First-principles data

1. amorphous In-Ga oxide (In:Ga = 3:1), Ga atom (neighbours O at 1.81, 1.81, 1.87 and 1.88 Å; nearest metal In at 2.98 Å), defect-free, quenched sample 2: LAK ΔSCF on r²SCAN geometries (remark: not checked against measurements; a learned potential made the glass) core-level Ga 2p binding-energy shift (relative to its element's mean in the defect-free film) -0.37 eV